First-principles data

trigonal Ge₃Si₂C (space group P3m1), under uniaxial strain of -3% in the [0001] direction by hybrid DFT (HSE06) => density of states N(E) averaged over approximately EF ± 0.4 eV 0.055 states/eV per atom
tetragonal Ti₂V₂Si₄As₃P (space group I4mm) by DFT (LDA) => density of states N(E) averaged over approximately EF ± 0.4 eV 0.363 states/eV per atom
orthorhombic La₂CuO₄, -1.5% (001) biaxial strain by DFT-PBEsol => density of states N(E) averaged over approximately EF ± 0.4 eV 0.165 states/eV per atom, ΔE vs. the undeformed cell 4.379 meV atom⁻¹, mean biaxial stress (tension positive) -3.322 GPa
tetragonal Ba₃Al₂Se₆ (space group I4/mmm) by hybrid DFT (HSE06) => density of states N(E) averaged over approximately EF ± 0.4 eV 0.063 states/eV per atom
Ba4Cu2Au (space group P1), P1 order by r2SCAN+D4 => density of states N(E) averaged over approximately EF ± 0.4 eV 0.779 states/eV per atom
TaNi3AlGa (space group Pmm2) by DFT (r2SCAN) => density of states N(E) averaged over approximately EF ± 0.4 eV 0.649 states/eV per atom, total energy with respect to the Pmmm-ordered phase 0.781 meV atom⁻¹
orthorhombic TiCoSi (space group Pnma), [100] axis strained by +2%, remaining dimensions unchanged by LAK => density of states N(E) averaged over approximately EF ± 0.4 eV 0.675 states/eV per atom
TaTi7N4 (space group P3m1) by DFT (LDA) => density of states N(E) averaged over approximately EF ± 0.4 eV 0.745 states/eV per atom
tetragonal CrRu₂Ni₉ (space group P4/mmm) by DFT (LDA) => density of states N(E) averaged over approximately EF ± 0.4 eV 1.769 states/eV per atom, spin polarization near the Fermi level 12.70 %, maximum local spin moment 2.178 Bohr magnetons
cubic NbRu₂Al (space group Pm3̄m) by DFT-PBEsol => density of states N(E) averaged over approximately EF ± 0.4 eV 0.339 states/eV per atom, modulus of rigidity (Hill average) 112.2 GPa, E_VRH 290.9 GPa, total energy with respect to the Fm3̄m-ordered phase 61.23 meV atom⁻¹, νH 0.296, longitudinal acoustic velocity (polycrystalline average) 6.454 km/s
monoclinic BaPb₂Ag₃O₆ (space group C2/m) by HISS+SOC => density of states N(E) averaged over approximately EF ± 0.4 eV 0.140 states/eV per atom
tetragonal MnZn (space group P4/mmm), uud state by DFT-PBEsol => density of states N(E) averaged over approximately EF ± 0.4 eV 1.006 states/eV per atom, spin polarization near the Fermi level -20.77 %, maximum local spin moment 2.971 Bohr magnetons, E − E(FM start) 116.0 meV per Mn atom; vs experiment: Mn0.50Zn0.50 (alloy, β1, CsCl type, Pm-3m): ordered moment = 3.4 μB (for Mn, canted, total Mn moment, neutron diffraction)